Within MACE-MPA-0 (machine-learned potential), SrCdZn2In (Imm2, #44) is found to have an incompressibility of 38 GPa.
Within DFT (PBEsol), SnCGeSi5 (Pmm2, #25) is found to have an incompressibility of 90 GPa.
Within DFT (PBEsol), YPd2Ag4 (I4/mmm, #139) is found to have an incompressibility of 125 GPa.
InGa2Al3P6 (P-4m2, #115) was studied in DFT (PBEsol), where its incompressibility equals 83 GPa.
Pd5Pt3Si4 (I-42m, #121) was studied in MACE-MPA-0 (machine-learned potential), where its incompressibility equals 157 GPa.
NaLi2SbBr6 (R-3, #148) was studied in PET-OMat-S (machine-learned potential), where its incompressibility equals 13 GPa.
Within Stillinger-Weber (force field), Hg6S2SeTe3 (P3m1, #156) is found to have an incompressibility of 49 GPa.
Within SevenNet-0 (machine-learned potential), Zr3FeRh2 (P4/mmm, #123) (remark: doubtful: it relaxed to a cell whose proportions differ from the given one's by over 8%) is found to have an incompressibility of 160 GPa.